First-principles data

pristine Ru(0001), reaction MoOCl4 → MoOCl3* + Cl*, 1.01 nm² cell, gas at 10 Pa
functional: transition-state theory on r²SCAN+rVV10
remark: this method missed its lab check on sticking probabilities; a lower, reacted state exists; an upper limit; no saddle was found
log10 of the reactive sticking coefficient at 250 °C: 0.0

pristine W(110), reaction AlMe3 → AlMe2* + Me* (AlMe3 = trimethylaluminium) at a full inhibitor layer of aniline (bound by aniline → C6H6N* + ½ H2; 2.7 per nm²), less one molecule per cell,, 1.48 nm² cell, gas at 10 Pa
functional: transition-state theory on optB88-vdW//r²SCAN+rVV10
remark: not checked against measurements; the product can fall back, so it assumes a further step that takes 1 s; with estimated vibrations
log10 of the net turnover frequency in s⁻¹ at 150 °C, neglecting competing reactions: 1.3
log10 of the net turnover frequency in s⁻¹ at 250 °C, neglecting competing reactions: 1.1
log10 of the net turnover frequency in s⁻¹ at 350 °C, neglecting competing reactions: 0.0

amorphous HfO2 with 6.7 OH/nm², tetrakis(dimethylamido)hafnium adsorbed on a full inhibitor layer of (dimethylamino)dimethyl(3,3,3-trifluoropropyl)silane (bound by SiMe2(C2H4CF3)(NMe2) + H* → SiC5H10F3* + C2H7N; 1.7 per nm²), less one molecule per cell,, 1.19 nm² cell
functional: rev-vdW-DF2//r²SCAN+rVV10
remark: not checked against measurements; one patch of a glass that a learned potential made
energy of molecular adsorption, with negative values meaning bound: -1.08 eV

amorphous SiO2 with 4.1 OH/nm², reaction O-H* + NiCp2 → O-Ni(C5H5)* + CpH (NiCp2 = bis(cyclopentadienyl)nickel) at a full inhibitor layer of (dimethylamino)trimethylsilane (bound by SiMe3(NMe2) + H* → SiC3H9* + C2H7N; 2.8 per nm²), 1.45 nm² cell
functional: rev-vdW-DF2//r²SCAN+rVV10
remark: not checked against measurements; one patch of a glass that a learned potential made; the slab has a lower form
ΔE‡ relative to the separated reactants: 2.46 eV
activation barrier relative to the adsorbed state: 2.94 eV
E_TS(inhibited) − E_TS(uninhibited), each at its best site: 2.18 eV
adsorbed-product state energy with respect to the isolated reactants: 1.61 eV
ΔE, separated reactants → separated products: 1.26 eV

TiN (100), bare, reaction [CH3O3S]* + Ru(EtCp)2 → EtCp* + [CH3O3S]Ru(EtCp)* (Ru(EtCp)2 = bis(ethylcyclopentadienyl)ruthenium) at a full inhibitor layer of methanesulfonic acid (bound by MeSO3H → CH3SO3* + ½ H2; 5.6 per nm²), less one molecule per cell,, 1.78 nm² cell, gas at 10 Pa
functional: transition-state theory on optB88-vdW//r²SCAN+rVV10
remark: not checked against measurements; a lower path may exist; from a constrained structure, not a true saddle; the final products' energy is unknown; with estimated vibrations
log10 of the net turnover frequency in s⁻¹ at 150 °C, neglecting competing reactions: -75.2
log10 of the net turnover frequency in s⁻¹ at 250 °C, neglecting competing reactions: -61.0
log10 of the net turnover frequency in s⁻¹ at 350 °C, neglecting competing reactions: -51.4

bare Cu(111), reaction [C6H5N]H* + SiH2(NEt2)2 → [C6H5N]SiH2(NEt2)* + HNEt2 (SiH2(NEt2)2 = bis(diethylamino)silane) at a full inhibitor layer of aniline (bound by aniline → C6H6N* + ½ H2; 5.4 per nm²), less one molecule per cell,, 1.48 nm² cell, gas at 10 Pa
functional: transition-state theory on optB88-vdW//r²SCAN+rVV10
remark: not checked against measurements; a higher saddle may lie on the way; an unconfirmed saddle; with estimated vibrations
log10 of the net turnover frequency in s⁻¹ at 150 °C, neglecting competing reactions: -23.4
log10 of the net turnover frequency in s⁻¹ at 250 °C, neglecting competing reactions: -19.4
log10 of the net turnover frequency in s⁻¹ at 350 °C, neglecting competing reactions: -16.7